- rhombohedral Al7P3As2Sb2 (R3m), biaxially strained by -3% in the (0001) plane: B3LYP theoretical energy band gap 1.13 eV
- orthorhombic HfWO5 (Pmn2_1), biaxially strained by +2% in the (100) plane: DFT-PBE hole effective mass (harmonic mean over directions) 1.537 m_0, E(ε) − E(0) 10.03 meV per atom, mean in-plane stress σ_∥ (positive = tensile) 5.582 GPa